Calculated properties

Task: estimate the r2SCAN on HSE06 geometries result for Ta_Hf–Sr_Hf in HfO2 (Pca21) (charge -2, spin 1/2, about C1 symmetry, nucleus: Hf with 7 O at 2.04 to 2.26 Å, 3.46 Å from the atom with the most spin) (remark: hardly checked against measurements for such a metal; the electron may be partly the host's own; the isotropic part lacks core polarization).
Answer: isotropic component of the ¹⁷⁷Hf hyperfine tensor 8.67 MHz and axial part (A∥ − A_iso)/2 of the ¹⁷⁷Hf hyperfine tensor 0.33 MHz